DFT results

Tl4NpTe4 (No. 12)
functional: r²SCAN+rVV10
electron effective mass: 4.10 electron masses

LaEu2Pt3Pb3 (No. 38), 151Eu Mössbauer resonance
functional: DFT-r2SCAN
isomer shift against EuF3 (Eu): -7.8 mm/s
quadrupole coupling (Eu): 4.06 mm/s
field gradient Vzz (Eu): 3.23 ×10²¹ V/m²
field gradient's asymmetry (Eu): 0.57

Sr2Ca2P2O (I4/mmm)
functional: r²SCAN shifted to the HSE06 gap
calculated onset above band gap: 0.02 eV
onset of direct absorption at 10 per μm: 3.06 eV
direct absorption at 589 nm: 3.8 per μm
efficiency of an ideal solar cell 0.5 μm thick by direct absorption: 24.3 %

Sc4MgRh2Zn (No. 166)
functional: DFT-r2SCAN
states at the Fermi level per eV per atom of its element (Sc 3d): 0.71
states at the Fermi level per eV per atom of its element (Rh 4d): 0.26
states at the Fermi level per eV per atom of its element (Zn 3d): 0.019

AgAlSnS4 (No. 82), 119Sn Mössbauer resonance
functional: DFT-r2SCAN
isomer shift against CaSnO3 or SnO2 (Sn): 1.38 mm/s
quadrupole splitting (Sn): 0.10 mm/s
field gradient Vzz (Sn): -1.23 ×10²¹ V/m²
field gradient's asymmetry (Sn): 0.00

Ca6MgCu2 (No. 71)
functional: DFT-r2SCAN
states at the Fermi level per eV per atom of its element (Ca 3d): 0.77
states at the Fermi level per eV per atom of its element (Cu 3d): 0.052

Sn2BiAs (No. 166)
functional: r²SCAN+rVV10
permittivity at 633 nm (ε1): -36
permittivity at 633 nm (ε2): 21

K2LaCdF8 (No. 47)
functional: DFT-r2SCAN
formation energy: -3.09 eV per atom

Ni3CoSe4 (No. 215)
functional: DFT-r2SCAN
nearest neighbours (Ni–Se): 2.31 Å
nearest neighbours (Co–Se): 2.33 Å

Na2C6O6S2Cl4·2H2O (No. 14)
functional: r²SCAN+rVV10 shifted to the HSE06 gap
refractive index at long wavelengths: 1.77
electronic permittivity: 3.13
refractive index at 589 nm: 1.81
birefringence at long wavelengths: 0.090
birefringence at 589 nm: 0.106
Abbe number: 23

Fe13Si2 (P-1)
functional: DFT-r2SCAN
volume: 11.5 Å³ per atom

Ca2LaZn6 (P6/mmm)
functional: DFT-r2SCAN
mean Bader charge (Ca): 1.38 e
mean Bader charge (La): 1.38 e
mean Bader charge (Zn): -0.69 e

ZrAl5 (No. 65)
functional: DFT-r2SCAN
width of hyperbolic range: 0.00 eV
mean interband ε2 from 800 to 2500 nm: 50

Ba3ScZn4 (P4/mmm)
functional: DFT-r2SCAN
mean Bader basin volume (Ba): 29.8 Å³
mean Bader basin volume (Sc): 14.7 Å³
mean Bader basin volume (Zn): 31.8 Å³

La2RhAgZn4 (Amm2)
functional: DFT-r2SCAN
volume: 20.1 Å³ per atom

La2PtCu (No. 38)
functional: DFT-r2SCAN
calculated band gap with spin-orbit coupling: 0.00 eV